KNa2Au3SbP (space group No. 160), (0001)-plane biaxial strain: +1.6%, cell clamped out of plane
functional: DFT (LDA)
theoretical band gap: 0.33 eV

Pb5SnTe6 (space group No. 12), +2.25% biaxial strain parallel to (100)
functional: GFN1-xTB (tight binding)
volume: 29.5 A^3/atom